Formula, Case, Theory, Remark, Segregation energy from the same defect in bulk CuAl2 (negative if bound) [eV]
diffusion of the Cu vacancy along the metastable form of the coincidence interface of Al-terminated θ-CuAl2(001) with N-terminated WC-type TaN(0001), "domain-matched at 3:15 surface unit cells, 15° twist, TaN carrying strains of 0.1% and -3.7%", DFT (PBEsol), the same calculation in r2SCAN missed its lab check; an idealized interface; the clean interface may be only metastable; a lower structure may exist, -0.89
diffusion of the interstitial N along the (211) twin boundary in θ-CuAl2, -, DFT (r2SCAN), not checked against measurements, -0.22
diffusion of the Al vacancy along the coincidence interface of Al-terminated θ-CuAl2(001) with TiN(001), "domain-matched at 1:4 surface unit cells, 0° twist, TiN carrying strains of 0.3% and 0.3%", RPBE, the same calculation in r2SCAN missed its lab check; an idealized interface, -0.38
diffusion of the Al self-interstitial along the coincidence interface of Al-terminated θ-CuAl2(001) with O-terminated α-quartz SiO2(0001), "domain-matched at 3:5 surface unit cells, 15° twist, SiO2 carrying strains of 3.5% and -0.4%", DFT (r2SCAN), "this method missed its lab check; an idealized interface; the defect's lowest form includes an antisite, and might come apart", -1.23